Ta6VCr2Co3 intermetallic [#71] by r2SCAN meta-GGA (remark: doubtful) → volumetric mass density 13.41 g/cm^3, ⟨dNN⟩ 2.656 Å, unit-cell parameter a 4.356 Å, cell length b 6.157 Å, cell parameter along the c axis 13.09 Å, avg. distance from Cr to its 8 NNs 2.661 Å
In4GaAs2Sb3 [R3m] by DFT-LDA → atomic volume 30.1 Å³/atom
indium gallium aluminum phosphide InGa4AlP6 [#156] by DFT (PBEsol) (remark: doubtful) → static relative permittivity 12.3
AuCu3In2 intermetallic [#38] by MACE-MPA-0 (machine-learned potential) → atomic volume 16.4 Å³/atom
SrCo2In2 intermetallic [#139] by DFT-LDA → lowest optical-branch frequency at the BZ center (negative for an imaginary mode) 107.1 cm^-1
ordered Ta0.25Nb0.75Mo [#47] by DFT (PBEsol) → lowest optical-branch frequency at the BZ center (negative for an imaginary mode) 92.58 cm^-1, λe-ph 0.273, mean free path of electrons at 300 K 15.69 nm
ordered BeSn0.5Ge0.5As2 [#82], +2% (001) biaxial strain, out-of-plane dimension fixed by DFT (PBEsol) (remark: without LO-TO splitting) → ω_max(Γ) 520 cm^-1
fergusonite LaNbO4 [C2/c], +0.8% uniaxial strain along [001] by r2SCAN meta-GGA → static relative permittivity 22.1; vs experimental value: unstrained LaNbO4 (C2/c): static permittivity 20 (ceramic, microwave frequency)
lithium iron hafnium oxide LiFeHf2O6 [#146], using the LiFeTi2O6 cell parameters by Hartree-Fock (remark: without LO-TO splitting) → ω_max(Γ) 862 cm^-1
zirconium iron oxide Zr3FeO [#221] by r2SCAN meta-GGA (remark: not the ground state) → volumetric mass density 6.688 g/cm^3, ⟨dNN⟩ 2.388 Å, unit-cell parameter a 4.410 Å, mean Fe-site bond distance (CN = 12) 3.119 Å
ordered AgBTeS0.5Se0.5 [#5] by HSE06 hybrid DFT → frequency of the highest optical mode at Γ in the computed cell 646.1 cm^-1
InAuCu2Sn8 intermetallic [#139] by r2SCAN+rVV10 → atomic volume 24.6 Å³/atom
cubic BAs, uniaxially strained by +3% along [001], zero transverse strain by GFN1-xTB (tight binding) → lowest optical-branch frequency at the BZ center (negative for an imaginary mode) 674.4 cm^-1
lanthanum aluminum silicide LaAlSi [#109] by DFT-LDA → atomic volume 21.8 Å³/atom
ordered Mg0.8Zn0.2Te [#119] by HSE06 hybrid DFT → me* 0.18 m_0
Pb2TeCl2 [#164] by TASK → mh* (harmonic average over directions) 0.743 m_0
Fe5Sn [Cmmm] by PET-OMat-S (machine-learned potential) → Hill shear modulus 56.56 GPa, E_VRH 145.4 GPa, νH 0.286, polycrystalline longitudinal elastic wave velocity vl 4.745 km/s, transverse acoustic velocity vT in polycrystalline form 2.599 km/s, Debye characteristic temperature from elastic data 365.5 K
CsLiTeBrCl5 [P1] by DFT (PBEsol) → K0 12 GPa
Ga4As3Sb [R3m] by DFT (PBEsol) (remark: without LO-TO splitting) → ω_max(Γ) 259 cm^-1
zinc sulfide ZnS [#160], using the ZnSe cell parameters by DFT-LDA → calculated minimum direct band gap 1.424 eV; vs experimental value: unstrained ZnS (zincblende, F-43m): band gap 3.7 eV (300 K)
HfTi2S6 [P-31m] by rVV10 (remark: without LO-TO splitting) → ω_max(Γ) 332 cm^-1
NiSbO2 [#20], +3% [100] uniaxial strain by r2SCAN meta-GGA → net spin moment 0.26 μ_B/atom
Zn3SSeTe [Cm] by DFT-LDA → atomic volume 22.4 Å³/atom
Ba2SrNBi [#123] by HSE06 hybrid DFT → enthalpy of formation -0.88 eV atom⁻¹
ordered Sr2SeBr0.5Cl1.5 [#8] by DFT (PBEsol) → static relative permittivity 8.1
TiCuAl4 intermetallic [#139] by OFR2 → mean density of states in a window of roughly ±0.2 eV centred on EF 0.883 states/eV per atom
LuSi2TaO8 [#119] by r2SCAN meta-GGA → lowest optical-branch frequency at the BZ center (negative for an imaginary mode) 129.8 cm^-1, Tr(κL)/3 at 300 K 15.96 W/(m·K), 300 K lattice thermal conductivity (LTC) transverse to the c axis 15.45 W/(m·K), κL along the c axis at 300 K 16.97 W/(m·K), average κL at 300 K (isotopically pure) 15.98 W/(m·K)
K2MgGeTe4 [#121] by vdW-DF2 (remark: without LO-TO splitting) → ω_max(Γ) 239 cm^-1
barium iridium oxide Ba2IrO3 [#71] by DFT (PBEsol) → enthalpy of formation -1.99 eV atom⁻¹
V5Cr intermetallic [#123], using the Ta5Cr cell parameters by r2SCAN+rVV10 (remark: doubtful) → mean density of states in a window of roughly ±0.2 eV centred on EF 1.253 states/eV per atom, spin polarisation in the vicinity of the Fermi level -16.08 %, largest atomic spin magnetic moment 3.333 μB
Sc3ZnAl2 intermetallic [#123], biaxially strained by +1.5% in the (110) plane by HSE06 hybrid DFT → mean density of states in a window of roughly ±0.2 eV centred on EF 0.407 states/eV per atom, total energy per atom referenced to zero strain 4.993 meV per atom, ⟨σ∥⟩ (tension positive) 2.755 GPa
Sc3Pd2Zn3 [P-62m] by DFT-LDA (remark: doubtful: it includes the strain energy of another functional's geometry) → enthalpy of formation -0.57 eV atom⁻¹